Simulation summary

| Formula | Symmetry | Case | Functional | Remark | Result | experiment |
|---|---|---|---|---|---|---|
| CrNb₃ | Fm-3m, No. 225 | neutral chromium vacancy (V_Cr), 32 atoms/cell | PBEsol | - | density of states N(E) averaged over approximately E_F ± 0.4 eV 1.210 states/eV per atom | - |
| orthorhombic Cu₂GeSe₃ | - | silicon substitutional on copper (Si_Cu), site fraction 1/10 | r2SCAN | doubtful: the average over energy may be far from the value at the Fermi level itself, and can even change the other way | density of states N(E) averaged over approximately E_F ± 0.4 eV 0.174 states/eV per atom | - |
| TaY₄N₅ | I4, No. 79 | arsenic substitutional on nitrogen (As_N) (6-fold site), site fraction 1/20 | SCAN+rVV10 | - | density of states N(E) averaged over approximately E_F ± 0.4 eV 0.233 states/eV per atom | - |
| CuSrSb | P6₃/mmc, No. 194 | - | GAM | - | density of states N(E) averaged over approximately E_F ± 0.4 eV 0.262 states/eV per atom | - |
| L10 IrV | - | gold substitutional on vanadium (Au_V), site fraction 1/16 | r2SCAN+D3(BJ)-ATM | - | density of states N(E) averaged over approximately E_F ± 0.4 eV 0.996 states/eV per atom | - |
| SnTi₃ | Pm-3m, No. 221 | niobium substitutional on tin (Nb_Sn), site fraction 1/8 | r2SCAN | - | density of states N(E) averaged over approximately E_F ± 0.4 eV 1.248 states/eV per atom | - |
| InAg₂Rh | P4/mmm, No. 123 | neutral rhodium vacancy (V_Rh), 32 atoms/cell | PBEsol | - | density of states N(E) averaged over approximately E_F ± 0.4 eV 0.308 states/eV per atom | - |
| GaIrSr₂O₆ | C2/m, No. 12 | - | PBEsol | - | density of states N(E) averaged over approximately E_F ± 0.4 eV 0.474 states/eV per atom; spin polarization ratio near the Fermi energy -23.95 %; largest local spin magnetic moment μ_spin 0.718 μ_B | - |
| Bi₂SnLa | P4/mmm, No. 123 | neutral interstitial helium (Heᵢ), 32 atoms/cell | MVS | - | density of states N(E) averaged over approximately E_F ± 0.4 eV 0.552 states/eV per atom | - |
| Au₃Pd₂CuCa₆ | Cmmm, No. 65 | - | PBEsol | - | density of states N(E) averaged over approximately E_F ± 0.4 eV 0.501 states/eV per atom; ω_max(Γ) of the simulation cell 224.2 cm^-1; excess enthalpy over a mechanical mixture of P4/mmm Ca₂PdAu and P4/mmm Ca₂CuAu -4.781 meV atom⁻¹ | - |
| Sc₅Si₃ | P6₃/mcm, No. 193 | - | PBEsol | - | density of states N(E) averaged over approximately E_F ± 0.4 eV 0.696 states/eV per atom | - |
| Pd₅YMg₂ | I4/mmm, No. 139 | tin substitutional on magnesium (Sn_Mg), site fraction 1/8 | HSE03 | - | density of states N(E) averaged over approximately E_F ± 0.4 eV 0.281 states/eV per atom | - |
| Al₁₀Cu₂Mo₃W | Cmmm, No. 65 | niobium substitutional on molybdenum (Nb_Mo) (next to 12 Al), site fraction 1/6 | PBEsol | - | density of states N(E) averaged over approximately E_F ± 0.4 eV 0.226 states/eV per atom | - |
| IrRuO₄ | I4₁md, No. 109 | - | HISS | - | density of states N(E) averaged over approximately E_F ± 0.4 eV 0.289 states/eV per atom; excess enthalpy over a mechanical mixture of P42/mnm RuO₂ and P42/mnm IrO₂ -1.927 meV atom⁻¹ | - |
| Ge₃Te₄ | R-3m, No. 166 | tin substitutional on germanium (Sn_Ge) (site 1 of 2), site fraction 1/12 | rVV10 | - | density of states N(E) averaged over approximately E_F ± 0.4 eV 0.606 states/eV per atom | - |
| NbTi₂HfN₄ | P4mm, No. 99 | - | r2SCAN | - | density of states N(E) averaged over approximately E_F ± 0.4 eV 0.402 states/eV per atom | - |
| In₂LaS₄ | Cmmm, No. 65 | - | LDA | - | density of states N(E) averaged over approximately E_F ± 0.4 eV 0.170 states/eV per atom | - |
| NiPd₃Sb₈ | R-3, No. 148 | - | PBEsol | - | density of states N(E) averaged over approximately E_F ± 0.4 eV 0.357 states/eV per atom | - |
| MoZr₂Mg | P4/mmm, No. 123 | - | HSE06 | - | density of states N(E) averaged over approximately E_F ± 0.4 eV 0.728 states/eV per atom | - |
| USi₃ | Pm-3m, No. 221 | lutetium substitutional on uranium (Lu_U), site fraction 1/8 | PBEsol | - | density of states N(E) averaged over approximately E_F ± 0.4 eV 0.793 states/eV per atom | - |
| AgCa₂TeO₆ | P1, No. 1 | neutral tellurium antisite on the calcium site (Te_Ca) (site 1 of 2), 30 atoms/cell | r2SCAN | - | density of states N(E) averaged over approximately E_F ± 0.4 eV 0.237 states/eV per atom | - |
| InTi₃N₂ | P6₃/mmc, No. 194 | neutral titanium self-interstitial (Tiᵢ), 48 atoms/cell | OFR2 | - | density of states N(E) averaged over approximately E_F ± 0.4 eV 0.532 states/eV per atom | - |
| PdCoGe₂Si₂ | R3m, No. 160 | tin substitutional on silicon (Sn_Si) (4-fold site), site fraction 1/8 | r2SCAN+SOC | - | density of states N(E) averaged over approximately E_F ± 0.4 eV 0.290 states/eV per atom | - |
| Ga₂Zr₅Sb | Fmmm, No. 69 | - | LDA | - | density of states N(E) averaged over approximately E_F ± 0.4 eV 1.156 states/eV per atom | - |
| InNiIrSc | F-43m, No. 216 | - | rMS-RPBEl | - | density of states N(E) averaged over approximately E_F ± 0.4 eV 0.588 states/eV per atom | - |
| Ru | - | substitutional vanadium, x_V = 4.17% | PBEsol | - | density of states N(E) averaged over approximately E_F ± 0.4 eV 0.818 states/eV per atom | - |
| Pt4S4Se3Te | P3m1 | neutral S vacancy (site 4 of 4), 36-atom cell | rVV10 | - | density of states N(E) averaged over approximately E_F ± 0.4 eV 0.296 states/eV per atom | - |
| In₉Au₁₆Pd₂ | I4mm, No. 107 | pair in the close arrangement | BEEF-vdW | - | density of states N(E) averaged over approximately E_F ± 0.4 eV 0.326 states/eV per atom | - |
| RuTiK₂O₆ | Fm-3m, No. 225 | neutral titanium vacancy (V_Ti), 40 atoms/cell | PBEsol | - | density of states N(E) averaged over approximately E_F ± 0.4 eV 0.255 states/eV per atom | - |
| Cu₄La₂MgSi₃ | P-4m2, No. 115 | mercury substitutional on magnesium (Hg_Mg), site fraction 1/4 | r2SCAN+SOC | - | density of states N(E) averaged over approximately E_F ± 0.4 eV 0.413 states/eV per atom | - |
| B2 PdMn | - | - | PBEsol | - | density of states N(E) averaged over approximately E_F ± 0.4 eV 0.646 states/eV per atom; largest local spin magnetic moment μ_spin 3.846 μ_B | PdMn (P4/mmm): ordered moment = 4.4 μB (for Mn, neutron diffraction) |
| SnGe | Cm, No. 8 | bismuth substitutional on germanium (Bi_Ge) (next to 2 Ge and 2 Sn), site fraction 1/18 | LDA | - | density of states N(E) averaged over approximately E_F ± 0.4 eV 0.144 states/eV per atom | - |